DFT results

Cd2 Hg1 S4 Zn1 (Pm, no. 6), (001) biaxial strain, ε$_∥$ = +3%, ε$_⊥$ = 0
functional: HSE06@PBE
calculated band gap E$_g$: 1.54 eV